First-principles data

Compound; Symmetry; System; Functional; Remark; Result; experiment
Mg4YSe5; I4/mmm; -; PET-OMAD-S (machine-learned potential); -; "shear modulus (Hill average) 37.20 GPa; Young's modulus (Hill average) 92.60 GPa; elastic constant C11 114.3 GPa; elastic constant C12 48.12 GPa; elastic constant C13 26.85 GPa; elastic constant C33 113.2 GPa"; -
CaNiO; P42/mmc; -; DFT (LDA); -; "shear modulus (Hill average) 55.32 GPa; Young's modulus (Hill average) 143.4 GPa; elastic constant C11 317.1 GPa; elastic constant C12 69.63 GPa; elastic constant C13 55.04 GPa; elastic constant C33 140.8 GPa"; -
Co8Rh3; C2/m; -; SevenNet-0 (machine-learned potential); -; "shear modulus (Hill average) 58.82 GPa; Young's modulus (Hill average) 161.0 GPa; Poisson's ratio (Hill average) 0.369; longitudinal speed of sound in a polycrystal 5.311 km/s; transverse speed of sound in a polycrystal 2.421 km/s; elastic Debye temperature 357.5 K"; -
Ti3GeO; Pm-3m; in the Ti3PbO lattice; DFT-HSE06; doubtful; "shear modulus (Hill average) 73.73 GPa; Young's modulus (Hill average) 123.9 GPa; elastic constant C11 148.8 GPa; elastic constant C12 -27.43 GPa; elastic constant C44 65.43 GPa; Poisson's ratio (Hill average) -0.160"; -
Bi2GaS4I; C2/m; -; PET-MAD-S 1.6 (machine-learned potential); -; "shear modulus (Hill average) 19.38 GPa; Young's modulus (Hill average) 48.30 GPa; Poisson's ratio (Hill average) 0.246; longitudinal speed of sound in a polycrystal 3.151 km/s; transverse speed of sound in a polycrystal 1.828 km/s; elastic Debye temperature 202.3 K"; -
Rb2ReF6; P-3m1; -; DFT-PBEsol; -; "shear modulus (Hill average) 12.97 GPa; Young's modulus (Hill average) 33.45 GPa; elastic constant C11 47.08 GPa; elastic constant C12 18.11 GPa; elastic constant C13 17.06 GPa; elastic constant C33 40.06 GPa"; -
Cu2ZnGeTe4; Ama2; -; SevenNet-l3i5 (machine-learned potential); -; "shear modulus (Hill average) 13.99 GPa; Young's modulus (Hill average) 37.96 GPa; highest zone-centre vibration of the computed cell 195.5 cm⁻¹; energy relative to the I-4 order 44.04 meV/atom; Poisson's ratio (Hill average) 0.357; longitudinal speed of sound in a polycrystal 3.325 km/s"; -
ZnMg3S4; P-43m; -; MACE-MPA-0 (machine-learned potential); -; "shear modulus (Hill average) 9.91 GPa; Young's modulus (Hill average) 24.64 GPa; elastic constant C11 28.87 GPa; elastic constant C12 9.52 GPa; elastic constant C44 10.07 GPa; Poisson's ratio (Hill average) 0.243"; -
Ag2CdS2; P21/c; -; PET-OMAD-S (machine-learned potential); -; "shear modulus (Hill average) 12.52 GPa; Young's modulus (Hill average) 35.37 GPa; Poisson's ratio (Hill average) 0.412; longitudinal speed of sound in a polycrystal 3.563 km/s; transverse speed of sound in a polycrystal 1.376 km/s; elastic Debye temperature 172.0 K"; -
elpasolite Cs2NaYbF6; -; -; DFT-PBEsol; 4f levels left out; "shear modulus (Hill average) 20.58 GPa; Young's modulus (Hill average) 52.29 GPa; elastic constant C11 64.00 GPa; elastic constant C12 24.91 GPa; elastic constant C44 21.30 GPa"; -
fcc copper; -; -; MACE-MPA-0 (machine-learned potential); -; "shear modulus (Hill average) 45.75 GPa; Young's modulus (Hill average) 122.9 GPa; elastic constant C11 157.6 GPa; elastic constant C12 117.4 GPa; elastic constant C44 78.57 GPa; Poisson's ratio (Hill average) 0.343"; shear modulus = 48 GPa (bulk), Young's modulus = 117 GPa (bulk material), C11 = 168 GPa (fcc, single crystal), C12 = 122.1 GPa (single crystal, 298 K), C44 = 75 GPa (from elastic measurements), Poisson's ratio = 0.35 (annealed)
Hg3ZnSe2Te2; R3m; -; PET-OMat-S (machine-learned potential); -; "shear modulus (Hill average) 13.78 GPa; Young's modulus (Hill average) 36.89 GPa; elastic constant C11 58.79 GPa; elastic constant C12 27.73 GPa; elastic constant C13 25.31 GPa; elastic constant C33 68.76 GPa"; -
CsKGe2Sb2; P3m1; -; PET-OMat-S (machine-learned potential); -; "shear modulus (Hill average) 13.95 GPa; Young's modulus (Hill average) 34.82 GPa; elastic constant C11 44.24 GPa; elastic constant C12 15.62 GPa; elastic constant C13 12.20 GPa; elastic constant C33 39.54 GPa"; -
Sc2Bi2Sb2Te9; Cm; -; PET-MAD-S 1.6+D3(BJ) (machine-learned potential); -; "shear modulus (Hill average) 16.96 GPa; Young's modulus (Hill average) 42.17 GPa; Poisson's ratio (Hill average) 0.243"; -
La4SnSbTe2; P2/m; on the lattice of La4SnAsTe2; MACE-MPA-0 (machine-learned potential); -; "shear modulus (Hill average) 27.68 GPa; Young's modulus (Hill average) 71.52 GPa; Poisson's ratio (Hill average) 0.292; longitudinal speed of sound in a polycrystal 3.810 km/s; transverse speed of sound in a polycrystal 2.064 km/s; elastic Debye temperature 212.5 K"; -
CsPuCO5; P63/mmc; -; MACE-MPA-0 (machine-learned potential); -; "shear modulus (Hill average) 18.00 GPa; Young's modulus (Hill average) 45.73 GPa; elastic constant C11 96.57 GPa; elastic constant C12 54.37 GPa; elastic constant C13 13.00 GPa; elastic constant C33 26.36 GPa"; -
Ag3Al4; R-3m; -; PET-OMAD-S (machine-learned potential); -; "shear modulus (Hill average) 38.64 GPa; Young's modulus (Hill average) 102.1 GPa; elastic constant C11 131.8 GPa; elastic constant C12 68.97 GPa; elastic constant C13 72.49 GPa; elastic constant C33 176.3 GPa"; -
Mg3Rh4Ga; P4/mmm; -; DFT-r2SCAN; -; "shear modulus (Hill average) 76.11 GPa; Young's modulus (Hill average) 194.1 GPa; elastic constant C11 237.3 GPa; elastic constant C12 104.4 GPa; elastic constant C13 98.54 GPa; elastic constant C33 217.8 GPa"; -
W2RuCo; P4/mmm; -; PET-OMat-S (machine-learned potential); -; "shear modulus (Hill average) 108.3 GPa; Young's modulus (Hill average) 287.8 GPa; elastic constant C11 347.9 GPa; elastic constant C12 258.2 GPa; elastic constant C13 227.2 GPa; elastic constant C33 392.0 GPa"; -
Co2NiCu4; P1; -; MACE-MPA-0 (machine-learned potential); -; "shear modulus (Hill average) 66.42 GPa; Young's modulus (Hill average) 174.1 GPa; Poisson's ratio (Hill average) 0.311; longitudinal speed of sound in a polycrystal 5.218 km/s; transverse speed of sound in a polycrystal 2.733 km/s; elastic Debye temperature 403.3 K"; -
Ga3AlP3As; Pmm2; -; DFT-PBEsol; -; "shear modulus (Hill average) 48.72 GPa; Young's modulus (Hill average) 121.8 GPa; Poisson's ratio (Hill average) 0.250; Vickers hardness (empirical estimate) 7.357 GPa; longitudinal speed of sound in a polycrystal 6.021 km/s"; -
HfSnS2Se2; P-3m1; -; PET-OMat-S+D3(BJ) (machine-learned potential); -; "shear modulus (Hill average) 19.62 GPa; Young's modulus (Hill average) 49.54 GPa; elastic constant C11 124.8 GPa; elastic constant C12 36.56 GPa; elastic constant C13 8.12 GPa; elastic constant C33 32.57 GPa"; -
K3WO4F; P-43m; -; PET-OMat-S (machine-learned potential); -; "shear modulus (Hill average) 9.54 GPa; Young's modulus (Hill average) 25.54 GPa; elastic constant C11 34.46 GPa; elastic constant C12 22.33 GPa; elastic constant C44 12.93 GPa; Poisson's ratio (Hill average) 0.339"; -
SrCd2P2; P-3m1; -; DFT-r2SCAN; -; "shear modulus (Hill average) 37.51 GPa; Young's modulus (Hill average) 93.07 GPa; elastic constant C11 120.6 GPa; elastic constant C12 36.38 GPa; elastic constant C13 32.29 GPa"; -